First-principles data

When Al3AsSb2 in P3m1 (at 0.5 GPa) is calculated with HSE06, the calculated E_gap is 1.13 eV. We ran PBEsol+D3(BJ) on MgZn7S8 in P3m1 (remark: doubtful: it includes the strain energy of another functional's geometry) and found that its formation energy is -0.94 eV atom⁻¹. When Hf3PtS7Te in R3m is calculated with HSE06, the calculated direct gap Eg,dir is 1.365 eV and the reciprocal of the direction-averaged inverse hole effective mass is 0.950 m₀. When HfMoGe in Pnma (ε_biax = +1.5% in the (100) plane) is calculated with HSE06, the calculated E_gap is 0.00 eV.